Simulation summary

* C4H8MgN2O8S [P-1]: r2SCAN + spin-orbit coupling r2SCAN band gap with spin-orbit coupling 3.59 eV
* Y2TiIr4Ga3 [P-4m2]: r2SCAN orbital-resolved DOS at EF for Y 4d (eV⁻¹ per Y atom) 0.54, orbital-resolved DOS at EF for Ti 3d (eV⁻¹ per Ti atom) 0.81, orbital-resolved DOS at EF for Ir 5d (eV⁻¹ per Ir atom) 0.34, orbital-resolved DOS at EF for Ga 4s (eV⁻¹ per Ga atom) 0.052, orbital-resolved DOS at EF for Ga 4p (eV⁻¹ per Ga atom) 0.36